Simulation summary

melt-quenched amorphous (HfO<sub>2</sub>)<sub>0.679</sub>(Al<sub>2</sub>O<sub>3</sub>)<sub>0.212</sub>(SiO<sub>2</sub>)<sub>0.109</sub>; r2SCAN+rVV10 (remark: a learned potential made the glass); Cahill–Pohl κ<sub>min</sub> at 300 K: 0.99 W/(m K); Cahill–Pohl κ<sub>min</sub> in the high-temperature limit: 1.1 W/(m K); longitudinal acoustic (LA) sound velocity v<sub>LA</sub>: 5.09 km/s; transverse sound velocity: 2.71 km/s
melt-quenched amorphous Si<sub>57</sub>H<sub>43</sub> (1.706 g/cm3); r2SCAN+rVV10 (remark: a learned potential made the glass); Cahill–Pohl κ<sub>min</sub> at 300 K: 0.93 W/(m K); Cahill–Pohl κ<sub>min</sub> in the high-temperature limit: 1.0 W/(m K); longitudinal acoustic (LA) sound velocity v<sub>LA</sub>: 5.52 km/s; transverse sound velocity: 3.21 km/s
amorphous Al62La38 oxide; r2SCAN+rVV10 (remark: a learned potential made the glass); Cahill–Pohl κ<sub>min</sub> at 300 K: 0.97 W/(m K); Cahill–Pohl κ<sub>min</sub> in the high-temperature limit: 1.1 W/(m K); longitudinal acoustic (LA) sound velocity v<sub>LA</sub>: 5.49 km/s; transverse sound velocity: 2.91 km/s
melt-quenched amorphous (ZrO<sub>2</sub>)<sub>0.682</sub>(La<sub>2</sub>O<sub>3</sub>)<sub>0.176</sub>(SiO<sub>2</sub>)<sub>0.141</sub>; r2SCAN+rVV10 (remark: a learned potential made the glass); Cahill–Pohl κ<sub>min</sub> at 300 K: 0.95 W/(m K); Cahill–Pohl κ<sub>min</sub> in the high-temperature limit: 1.1 W/(m K); longitudinal acoustic (LA) sound velocity v<sub>LA</sub>: 5.47 km/s; transverse sound velocity: 2.81 km/s
melt-quenched amorphous Ga<sub>28</sub>Sb<sub>12</sub>Se<sub>60</sub> (at.%); r2SCAN+rVV10 (remark: a learned potential made the glass; its conductivities tend to be high); Cahill–Pohl κ<sub>min</sub> at 300 K: 0.35 W/(m K); Cahill–Pohl κ<sub>min</sub> in the high-temperature limit: 0.36 W/(m K); longitudinal acoustic (LA) sound velocity v<sub>LA</sub>: 2.77 km/s; transverse sound velocity: 1.55 km/s
melt-quenched amorphous TiO<sub>2</sub>–PbO (92 mol% TiO<sub>2</sub>, 8 mol% PbO); r2SCAN+rVV10 (remark: a learned potential made the glass); Cahill–Pohl κ<sub>min</sub> at 300 K: 1.1 W/(m K); Cahill–Pohl κ<sub>min</sub> in the high-temperature limit: 1.3 W/(m K); longitudinal acoustic (LA) sound velocity v<sub>LA</sub>: 5.74 km/s; transverse sound velocity: 3.02 km/s
amorphous Si21Se79; r2SCAN+rVV10 (remark: a learned potential made the glass; its conductivities tend to be high); Cahill–Pohl κ<sub>min</sub> at 300 K: 0.23 W/(m K); Cahill–Pohl κ<sub>min</sub> in the high-temperature limit: 0.23 W/(m K); longitudinal acoustic (LA) sound velocity v<sub>LA</sub>: 2.01 km/s; transverse sound velocity: 1.05 km/s
melt-quenched amorphous (Nb<sub>2</sub>O<sub>5</sub>)<sub>0.333</sub>(ZrO<sub>2</sub>)<sub>0.667</sub>; r2SCAN+rVV10 (remark: a learned potential made the glass); Cahill–Pohl κ<sub>min</sub> at 300 K: 0.97 W/(m K); Cahill–Pohl κ<sub>min</sub> in the high-temperature limit: 1.1 W/(m K); longitudinal acoustic (LA) sound velocity v<sub>LA</sub>: 5.38 km/s; transverse sound velocity: 2.80 km/s
melt-quenched amorphous (Ga<sub>2</sub>O<sub>3</sub>)<sub>0.305</sub>(Ta<sub>2</sub>O<sub>5</sub>)<sub>0.258</sub>(HfO<sub>2</sub>)<sub>0.438</sub>; r2SCAN+rVV10 (remark: a learned potential made the glass); Cahill–Pohl κ<sub>min</sub> at 300 K: 0.86 W/(m K); Cahill–Pohl κ<sub>min</sub> in the high-temperature limit: 0.95 W/(m K); longitudinal acoustic (LA) sound velocity v<sub>LA</sub>: 4.61 km/s; transverse sound velocity: 2.37 km/s
melt-quenched amorphous (La<sub>2</sub>O<sub>3</sub>)<sub>0.408</sub>(ZrO<sub>2</sub>)<sub>0.592</sub>; r2SCAN+rVV10 (remark: a learned potential made the glass); Cahill–Pohl κ<sub>min</sub> at 300 K: 0.82 W/(m K); Cahill–Pohl κ<sub>min</sub> in the high-temperature limit: 0.91 W/(m K); longitudinal acoustic (LA) sound velocity v<sub>LA</sub>: 5.02 km/s; transverse sound velocity: 2.49 km/s
melt-quenched amorphous (SnO<sub>2</sub>)<sub>0.68</sub>(ZnO)<sub>0.23</sub>(HfO<sub>2</sub>)<sub>0.09</sub>; r2SCAN+rVV10 (remark: a learned potential made the glass); Cahill–Pohl κ<sub>min</sub> at 300 K: 0.95 W/(m K); Cahill–Pohl κ<sub>min</sub> in the high-temperature limit: 1.1 W/(m K); longitudinal acoustic (LA) sound velocity v<sub>LA</sub>: 5.12 km/s; transverse sound velocity: 2.67 km/s
melt-quenched amorphous Si<sub>0.79</sub>Ca<sub>0.21</sub>O<sub>1.05</sub>N<sub>0.49</sub>; r2SCAN+rVV10 (remark: a learned potential made the glass); Cahill–Pohl κ<sub>min</sub> at 300 K: 1.2 W/(m K); Cahill–Pohl κ<sub>min</sub> in the high-temperature limit: 1.5 W/(m K); longitudinal acoustic (LA) sound velocity v<sub>LA</sub>: 6.96 km/s; transverse sound velocity: 3.99 km/s